Simulation summary

* Mg(VO)<sub>2</sub>(PO<sub>4</sub>)<sub>2</sub> (P2<sub>1</sub>/c, no. 14): r2SCAN+U vibrational free energy (50 K) 92 meV/atom, vibrational free energy (100 K) 91 meV/atom, vibrational free energy (200 K) 85 meV/atom, vibrational free energy (298 K) 73 meV/atom, vibrational free energy (600 K) 5 meV/atom, vibrational free energy (1000 K) -136 meV/atom
* Cr<sub>2</sub>MoSiO<sub>6</sub> (P1, no. 1): r2SCAN+U vibrational free energy (50 K) 78 meV/atom, vibrational free energy (100 K) 78 meV/atom, vibrational free energy (200 K) 72 meV/atom, vibrational free energy (298 K) 61 meV/atom, vibrational free energy (600 K) -9 meV/atom, vibrational free energy (1000 K) -155 meV/atom
* CrZrO<sub>4</sub> (P2/c, no. 13): r2SCAN+U vibrational free energy (50 K) 74 meV/atom, vibrational free energy (100 K) 73 meV/atom, vibrational free energy (200 K) 67 meV/atom, vibrational free energy (298 K) 54 meV/atom, vibrational free energy (600 K) -20 meV/atom, vibrational free energy (1000 K) -173 meV/atom
* CaNi<sub>2</sub>O<sub>3</sub>(O<sub>2</sub>) (Pmmn, no. 59): r2SCAN+U vibrational free energy (50 K) 69 meV/atom, vibrational free energy (100 K) 68 meV/atom, vibrational free energy (200 K) 60 meV/atom, vibrational free energy (298 K) 45 meV/atom, vibrational free energy (600 K) -37 meV/atom, vibrational free energy (1000 K) -200 meV/atom
* Ba<sub>2</sub>Ge<sub>2</sub>Se<sub>5</sub> (Pnma, no. 62): r2SCAN+rVV10 vibrational free energy (50 K) 22 meV/atom, vibrational free energy (100 K) 15 meV/atom, vibrational free energy (200 K) -11 meV/atom, vibrational free energy (298 K) -49 meV/atom, vibrational free energy (600 K) -210 meV/atom, vibrational free energy (1000 K) -484 meV/atom
* InCrF<sub>6</sub> (R-3, no. 148): r2SCAN+U vibrational free energy (50 K) 56 meV/atom, vibrational free energy (100 K) 54 meV/atom, vibrational free energy (200 K) 43 meV/atom, vibrational free energy (298 K) 23 meV/atom, vibrational free energy (600 K) -75 meV/atom, vibrational free energy (1000 K) -262 meV/atom
* scheelite holmium orthovanadate: r2SCAN vibrational free energy (50 K) 72 meV/atom, vibrational free energy (100 K) 70 meV/atom, vibrational free energy (200 K) 62 meV/atom, vibrational free energy (298 K) 46 meV/atom, vibrational free energy (600 K) -38 meV/atom, vibrational free energy (1000 K) -204 meV/atom
* FeOF (Pnma): r2SCAN+U vibrational free energy (50 K) 63 meV/atom, vibrational free energy (100 K) 62 meV/atom, vibrational free energy (200 K) 53 meV/atom, vibrational free energy (298 K) 37 meV/atom, vibrational free energy (600 K) -49 meV/atom, vibrational free energy (1000 K) -219 meV/atom
* Ba<sub>2</sub>CaCrO<sub>6</sub> (Fm-3m, no. 225): r2SCAN vibrational free energy (50 K) 53 meV/atom, vibrational free energy (100 K) 51 meV/atom, vibrational free energy (200 K) 38 meV/atom, vibrational free energy (298 K) 16 meV/atom, vibrational free energy (600 K) -89 meV/atom, vibrational free energy (1000 K) -285 meV/atom
* USb2O6 (C2/m): r2SCAN+rVV10 vibrational free energy (50 K) 60 meV/atom, vibrational free energy (100 K) 58 meV/atom, vibrational free energy (200 K) 45 meV/atom, vibrational free energy (298 K) 25 meV/atom, vibrational free energy (600 K) -75 meV/atom, vibrational free energy (1000 K) -263 meV/atom
* BaMn<sub>2</sub>O(PO<sub>4</sub>)<sub>2</sub> (C2, no. 5): r2SCAN+U vibrational free energy (50 K) 84 meV/atom, vibrational free energy (100 K) 82 meV/atom, vibrational free energy (200 K) 73 meV/atom, vibrational free energy (298 K) 58 meV/atom, vibrational free energy (600 K) -22 meV/atom, vibrational free energy (1000 K) -181 meV/atom
* V<sub>4</sub>O<sub>7</sub>F<sub>5</sub> (P1, no. 1): r2SCAN+U vibrational free energy (50 K) 71 meV/atom, vibrational free energy (100 K) 70 meV/atom, vibrational free energy (200 K) 62 meV/atom, vibrational free energy (298 K) 46 meV/atom, vibrational free energy (600 K) -38 meV/atom, vibrational free energy (1000 K) -203 meV/atom
* Ca<sub>3</sub>Y<sub>2</sub>Si<sub>3</sub>O<sub>12</sub> (Ia-3d, no. 230): r2SCAN vibrational free energy (50 K) 78 meV/atom, vibrational free energy (100 K) 77 meV/atom, vibrational free energy (200 K) 70 meV/atom, vibrational free energy (298 K) 56 meV/atom, vibrational free energy (600 K) -20 meV/atom, vibrational free energy (1000 K) -175 meV/atom
* YPSe<sub>2</sub>S<sub>2</sub> (P-1, no. 2): r2SCAN+rVV10 vibrational free energy (50 K) 40 meV/atom, vibrational free energy (100 K) 36 meV/atom, vibrational free energy (200 K) 18 meV/atom, vibrational free energy (298 K) -10 meV/atom, vibrational free energy (600 K) -136 meV/atom, vibrational free energy (1000 K) -361 meV/atom
* CsHoSiS<sub>4</sub> (P2<sub>1</sub>2<sub>1</sub>2<sub>1</sub>, no. 19): r2SCAN+rVV10 vibrational free energy (50 K) 40 meV/atom, vibrational free energy (100 K) 36 meV/atom, vibrational free energy (200 K) 17 meV/atom, vibrational free energy (298 K) -12 meV/atom, vibrational free energy (600 K) -141 meV/atom, vibrational free energy (1000 K) -369 meV/atom
* ErV<sub>2</sub>Al<sub>20</sub> (Fd-3m, no. 227): r2SCAN vibrational free energy (50 K) 45 meV/atom, vibrational free energy (100 K) 43 meV/atom, vibrational free energy (200 K) 31 meV/atom, vibrational free energy (298 K) 10 meV/atom, vibrational free energy (600 K) -96 meV/atom, vibrational free energy (1000 K) -295 meV/atom